Simulation summary

Hf2Ni2Zn3 (space group C2/m), (100) surface, 4.1 Å film; DFT-r2SCAN; work function: 3.7 eV
cubic Sc3GaN (space group Pm-3m, No. 221), neutral nitrogen vacancy, 35-atom supercell, referenced to the pure elements; BEEF-vdW (remark: doubtful: it includes the strain energy of another functional's geometry); formation energy: 4.7 eV
Hf4ZnGeC2 (space group P-6m2); MS1; density of states within about 0.4 eV of the Fermi level: 0.405 states/eV per atom
rhombohedral Pb4CdSTe4 (space group R-3m, No. 166), (11-20) face, 8.8 Å thick film; DFT-HSE06; mean distance to the nearest neighbour: 2.892 Å; distance between the film's outermost nuclei: 7.659 Å; shortest distance between two atoms: 2.712 Å
Ti3Ni2 (space group P4/mmm), (110) surface, 6.3 Å film; DFT-r2SCAN (remark: doubtful); density of states within about 0.2 eV of the Fermi level: 1.208 states/eV per atom
NbSnS2Se2 (space group P-3m1); PBEsol+DMFT; largest lasting moment of a d shell in the paramagnet: 0.202 μB; largest instantaneous moment of a d shell: 1.710 μB
trigonal Hf2ZrC2N (space group P3m1, No. 156), (11-20) face, 4.9 Å thick film; DFT (LDA); density of states within about 0.2 eV of the Fermi level: 0.459 states/eV per atom
Cu2CdGeTe4 (space group I-42m), Mg substituting for Cu, 1 in 8; SOGGA; substitution energy: -0.7 eV
Sc2GaAl2N5 (space group Imm2), neutral Ga interstitial, 50-atom cell, from the pure elements; DFT-r2SCAN; formation energy: 6.6 eV
tetragonal ZrGaAl2 (space group I4/mmm, No. 139); DFT-r2SCAN; lattice constant a: 3.911 Å; lattice constant c: 9.127 Å
monoclinic MoInO4 (space group P2_1/c, No. 14); SevenNet-0 (machine-learned potential); highest zone-centre vibration of the computed cell: 634.3 cm⁻¹
monoclinic rubidium lithium molybdate (RbLiMoO4) (space group Cc, No. 9), palladium at the lithium position, substitution level 1/4; GW (G0W0@r²SCAN); theoretical gap between filled and empty levels: 3.264 eV
CaLaSi2 (space group Cmcm); GAM (remark: doubtful: it includes the strain energy of another functional's geometry); formation energy: -0.3 eV per atom
KGeF2Cl (space group P21/m); DFT-r2SCAN; shear modulus (Hill average): 7.14 GPa; Young's modulus (Hill average): 18.07 GPa; Poisson's ratio (Hill average): 0.266; longitudinal speed of sound in a polycrystal: 2.828 km/s; transverse speed of sound in a polycrystal: 1.597 km/s; elastic Debye temperature: 188.8 K
HMnCl3 (space group P-1), sheet, 1 layer; SOGGA (remark: not the ground state); electron affinity: 4.2 eV
tetragonal CoAlGe (space group P4/nmm, No. 129), (100) face, 5.8 Å thick film; DFT (LDA) (remark: doubtful: it includes the strain energy of another functional's geometry); surface energy: 1.7 J/m²